Calculated properties

1. WOCl4 + H2S → W(OH)(SH)Cl4 (addition, gas phase): ωB97X-D3(BJ) Hirshfeld charge q_W in reactant 1 0.69 e, d(H–S) of the reacting bond in the second reactant 1.34 Å, Mayer bond index for the H-S bond that reacts in the second reactant 0.99